Simulation summary

F⁻ attack on a Si(OH)F2-OSiH3 cluster representing SiO2 with Si–O bond rupture in aqueous medium, no further explicit waters, etchant at 1 mol/L, associative path by PBE0-D3(BJ)/SMD//B3LYP-D4 (remark: this method missed its lab check; the change with temperature is unreliable; with so few waters the separated reactants lie too high, so the etchant seems too reactive) -> log10(k_Eyring/s⁻¹) per bond at 80 °C with 1 mol/L etchant -0.2